Simulation summary

Task: estimate the rev-vdW-DF2 result for a sheet of Mo$_{2}$SeTe$_{3}$ in Pmn2$_{1}$ (1-layer slab) (remark: doubtful).
Answer: electron affinity (EA) 3.85 eV